First-principles data

r²SCAN+U+rVV10 predicts that trigonal Fe$_{2}$CdI$_{2}$Br$_{6}$ (space group P$\bar{3}$) has a mean Bader basin volume V$_{Bader}$ of Cd of 17.2 Å^3, a mean Bader basin volume V$_{Bader}$ of Fe of 13.2 Å^3, a mean Bader basin volume V$_{Bader}$ of I of 48.8 Å^3 and a mean Bader basin volume V$_{Bader}$ of Br of 36.7 Å^3.
r²SCAN+U predicts that juangodoyite Na$_{2}$CuC$_{2}$O$_{6}$ has a mean Bader basin volume V$_{Bader}$ of Na of 8.7 Å^3, a mean Bader basin volume V$_{Bader}$ of Cu of 11.5 Å^3, a mean Bader basin volume V$_{Bader}$ of C of 2.8 Å^3 and a mean Bader basin volume V$_{Bader}$ of O of 15.4 Å^3.
DFT-r2SCAN predicts that tetragonal Y$_{2}$CaCSb (space group P4/mmm) has a mean Bader basin volume V$_{Bader}$ of Ca of 13.9 Å^3, a mean Bader basin volume V$_{Bader}$ of Y of 17.4 Å^3, a mean Bader basin volume V$_{Bader}$ of C of 20.6 Å^3 and a mean Bader basin volume V$_{Bader}$ of Sb of 48.1 Å^3.
r²SCAN+rVV10 gives rhombohedral Nb$_{2}$CBi$_{2}$ (space group R$\bar{3}$m) a mean Bader basin volume V$_{Bader}$ of Nb of 14.1 Å^3, a mean Bader basin volume V$_{Bader}$ of C of 12.0 Å^3 and a mean Bader basin volume V$_{Bader}$ of Bi of 31.9 Å^3.